DFT results

- AgHg2NpO6 [P-1, no. 2]: r²SCAN+rVV10 field gradient Vzz (Hg) -55.7 ×10²¹ V/m², field gradient's asymmetry (Hg) 0.16, quadrupole coupling size (Hg) 521 MHz, highest NQR line (Hg) 262 MHz
- Ti3MoCo2 [P4/mmm, no. 123]: r²SCAN + SOC magnetic anisotropy constant 0.062 MJ/m³, magnetic anisotropy energy 0.016 meV per magnetic atom